First-principles data

[r2SCAN] rhombohedral La4Ti3O12 (space group R-3): lattice thermal conductivity along the most conductive direction at 300 K (BTE, r2SCAN) = 2.88 W m⁻¹ K⁻¹, phonon thermal conductivity divided by linear expansion coefficient at 300 K from r2SCAN = 0.27 MW/m
[Boltzmann equation in PET-OMat, on a structure that the potential relaxed and DFT didn't] tetragonal MgNiO2 (space group P4/mmm), temperature: 300: mean relative phonon linewidth at 300 K (BTE, machine-learning potential) = 1.57 %, κ_C/(κ_P + κ_C) at 300 K (phonon BTE, ML potential) = 0.98 %, MLIP-BTE ratio of four-phonon to total scattering for heat-conducting modes at T = 300 K = 8.2 %, phonon mean free path at 50% cumulative lattice thermal conductivity at 300 K (BTE, machine-learning potential) = 226.7 nm
[r2SCAN+rVV10] rhombohedral Li2Mg3Ge2Te6 (space group R-3m): net spin moment = 0.0 Bohr magnetons per atom
[PBEsol] monoclinic Zn2HfSnN4 (space group Pc): rigidity modulus = 55 GPa, Young's modulus (Y) = 148 GPa
[r2SCAN+rVV10] orthorhombic LiInTe2 (space group Pmc21): net spin moment = 0.0 Bohr magnetons per atom
[Boltzmann equation in r2SCAN] rhombohedral ZrV(BO3)2 (space group R-3), temperature: 300: average relative linewidth ⟨Γ/ω⟩ at 300 K from the r2SCAN phonon Boltzmann equation = 1.04 %, off-diagonal share of the lattice thermal conductivity at 300 K from r2SCAN Boltzmann transport = 2.25 %
[Eliashberg theory (on r2SCAN's linear response, with PBEsol's spin-orbit correction)] rhombohedral W2B3 (space group R-3m), spin-orbit: if heavy: superconducting T_c within the isotropic approximation to Eliashberg theory = 3.1 K, anisotropic Eliashberg Tc with the r2SCAN functional (incl. SOC correction, if any) = 3.5 K, electron-phonon coupling constant = 0.56, r2SCAN logarithmically averaged phonon energy ħω_log, with the spin-orbit coupling correction if any = 25.5 meV, γ (r2SCAN, with SOC correction if any) = 6.57 mJ/(mol K²), r2SCAN London penetration depth λ_L in the clean limit, including any SOC correction = 44 nm
[HSE06] triclinic ordered CuBTe0.25Se1.75 (space group P1): computed smallest direct gap = 2.77 eV, computed fundamental gap including spin–orbit effects = 2.44 eV, density = 5.77 g/cm³, formation energy with respect to competing phases = 42 meV atom⁻¹
[strained cells' stresses (r2SCAN+rVV10)] orthorhombic Cu2CdSiTe2Se2 (space group Fmm2): longitudinal modulus used as AMSET input = 93 GPa
[PBEsol] cubic OsIr3Al4 (space group Im-3m): net spin moment = 0.0 Bohr magnetons per atom
[r2SCAN] MgTe9 (space group C2): density = 5.60 g/cm³, formation energy with respect to competing phases = 41 meV atom⁻¹, cohesive energy of the solid = 2.39 eV/atom
[HSE06] orthorhombic Li3MgZrNb3W4O24 (space group Pmm2): computed fundamental gap including spin–orbit effects = 3.67 eV